Calculated properties

When NpS₄Tl₅ (C2/m, no. 12) is calculated with r2SCAN+rVV10, the Tl 6s orbital occupancy per atom is 1.7, the occupied Tl 6s band center relative to the Fermi level is -5.62 eV, the Tl 6p orbital occupancy per atom is 1.1, the Np 6d orbital occupancy per atom is 2.0, the Np 5f orbital occupancy per atom is 4.2 and the occupied Np 5f band center relative to the Fermi level is -0.70 eV. When F₆Mn₂Na₄O₇P₂ (P2/c, no. 13) is calculated with r2SCAN+U, the F 2p orbital occupancy per atom is 5.7 and the occupied F 2p band center relative to the valence band maximum is -3.88 eV. When La2ScSi2 (P4/mbm) is calculated with r2SCAN, the La 5d orbital occupancy per atom is 2.3, the occupied La 5d band center relative to the Fermi level is -1.90 eV, the La 4f orbital occupancy per atom is 0.1, the occupied La 4f band center relative to the Fermi level is -1.45 eV, the Sc 3d orbital occupancy per atom is 1.6 and the occupied Sc 3d band center relative to the Fermi level is -1.31 eV. When C₁₂H₁₂N₂S₂ (P2₁, no. 4) is calculated with r2SCAN+rVV10, the S 3p orbital occupancy per atom is 3.7 and the occupied S 3p band center relative to the valence band maximum is -3.27 eV. We ran r2SCAN+rVV10 on Fr₂I₆KSc (Fm3̄m, no. 225) and found that its K 3p orbital occupancy per atom is 6.0, its occupied K 3p band center relative to the valence band maximum is -12.84 eV, its Sc 3d orbital occupancy per atom is 1.6, its I 5p orbital occupancy per atom is 5.6 and its occupied I 5p band center relative to the valence band maximum is -1.22 eV. We ran r2SCAN+rVV10 on Bi₃Pt (Im3̄, no. 204) and found that its Pt 5d orbital occupancy per atom is 9.0, its occupied Pt 5d band center relative to the Fermi level is -3.79 eV, its Bi 6s orbital occupancy per atom is 1.9, its occupied Bi 6s band center relative to the Fermi level is -11.18 eV, its Bi 6p orbital occupancy per atom is 3.1 and its occupied Bi 6p band center relative to the Fermi level is -3.14 eV. When Na₂Zn(SO₄)₂·4H₂O (P2₁/c, no. 14) is calculated with r2SCAN, the O 2p orbital occupancy per atom is 5.0 and the occupied O 2p band center relative to the valence band maximum is -3.05 eV. When Sr₅Te₆Y (C2/m, no. 12) is calculated with r2SCAN+rVV10, the Y 4d orbital occupancy per atom is 2.0, the Te 5s orbital occupancy per atom is 1.8, the occupied Te 5s band center relative to the Fermi level is -12.24 eV, the Te 5p orbital occupancy per atom is 5.2 and the occupied Te 5p band center relative to the Fermi level is -3.83 eV. We ran r2SCAN on CuLa (Pm3̄m, no. 221) and found that its La 5d orbital occupancy per atom is 2.4, its occupied La 5d band center relative to the Fermi level is -1.88 eV, its La 4f orbital occupancy per atom is 0.2, its occupied La 4f band center relative to the Fermi level is -1.43 eV, its Cu 3d orbital occupancy per atom is 9.7 and its occupied Cu 3d band center relative to the Fermi level is -3.03 eV. When CrZn7 (Fm-3m) is calculated with r2SCAN, the Cr 3d orbital occupancy per atom is 5.5, the occupied Cr 3d band center relative to the Fermi level is -1.97 eV, the Zn 3d orbital occupancy per atom is 10 and the occupied Zn 3d band center relative to the Fermi level is -7.84 eV. When Cu₃F₁₂Rb₂Zn (R3̄m, no. 166) is calculated with r2SCAN, the F 2p orbital occupancy per atom is 5.7 and the occupied F 2p band center relative to the Fermi level is -3.95 eV. We ran r2SCAN+U on Fe₃H₃O₁₁P₂ (Pbcn, no. 60) and found that its O 2p orbital occupancy per atom is 5.1 and its occupied O 2p band center relative to the valence band maximum is -3.25 eV. We ran r2SCAN on Ag₂F₆Tl (P2₁/c, no. 14) and found that its F 2p orbital occupancy per atom is 5.6 and its occupied F 2p band center relative to the Fermi level is -3.89 eV. We ran r2SCAN+rVV10 on C₁₀H₁₄Cl₂N₈O₃ (P1̄, no. 2) and found that its C 2p orbital occupancy per atom is 2.3, its occupied C 2p band center relative to the valence band maximum is -5.62 eV, its H 1s orbital occupancy per atom is 0.6, its occupied H 1s band center relative to the valence band maximum is -5.98 eV, its O 2p orbital occupancy per atom is 4.7 and its occupied O 2p band center relative to the valence band maximum is -2.89 eV. We ran r2SCAN on AuGa₃Y (I4mm, no. 107) and found that its Ga 4p orbital occupancy per atom is 2.3 and its occupied Ga 4p band center relative to the Fermi level is -3.90 eV. When O₁₂Te₄V (P1, no. 1) is calculated with r2SCAN, the O 2p orbital occupancy per atom is 4.9 and the occupied O 2p band center relative to the valence band maximum is -3.89 eV. We ran r2SCAN on Ge₂O₇Y₂ (P1̄, no. 2) and found that its O 2p orbital occupancy per atom is 5.0 and its occupied O 2p band center relative to the valence band maximum is -2.28 eV. We ran r2SCAN on CoRhSn₄ (C2/c, no. 15) and found that its Sn 5p orbital occupancy per atom is 2.5 and its occupied Sn 5p band center relative to the Fermi level is -3.30 eV. When YbMnF7 (P21) is calculated with r2SCAN+U, the Yb 5d orbital occupancy per atom is 0.9, the occupied Yb 5d band center relative to the valence band maximum is -3.61 eV, the Yb 4f orbital occupancy per atom is 13, the occupied Yb 4f band center relative to the valence band maximum is -1.09 eV, the Mn 3d orbital occupancy per atom is 4.5 and the occupied Mn 3d band center relative to the valence band maximum is -4.55 eV. When YCrMoO6 (P-31c) is calculated with r2SCAN+U, the O 2p orbital occupancy per atom is 4.9 and the occupied O 2p band center relative to the valence band maximum is -3.35 eV. We ran r2SCAN on AlC₄Ti₃ (Pm3̄m, no. 221) and found that its Ti 3d orbital occupancy per atom is 2.7, its Al 3p orbital occupancy per atom is 1.6, its C 2p orbital occupancy per atom is 3.4 and its occupied C 2p band center relative to the Fermi level is -2.44 eV. We ran r2SCAN on CeNdN2 (R-3m) and found that its Ce 5d orbital occupancy per atom is 1.6, its occupied Ce 5d band center relative to the Fermi level is -2.90 eV, its Ce 4f orbital occupancy per atom is 1.0, its occupied Ce 4f band center relative to the Fermi level is -1.12 eV, its Nd 5d orbital occupancy per atom is 1.6 and its occupied Nd 5d band center relative to the Fermi level is -2.64 eV. When AlAu₂La (Pnma, no. 62) is calculated with r2SCAN, the La 5d orbital occupancy per atom is 2.2, the occupied La 5d band center relative to the Fermi level is -2.67 eV, the La 4f orbital occupancy per atom is 0.2, the occupied La 4f band center relative to the Fermi level is -2.33 eV, the Au 5d orbital occupancy per atom is 9.6 and the occupied Au 5d band center relative to the Fermi level is -5.06 eV. When YMg3Co8 (R3m) is calculated with r2SCAN, the Y 4d orbital occupancy per atom is 2.7, the occupied Y 4d band center relative to the Fermi level is -2.57 eV, the Co 3d orbital occupancy per atom is 7.8 and the occupied Co 3d band center relative to the Fermi level is -2.63 eV.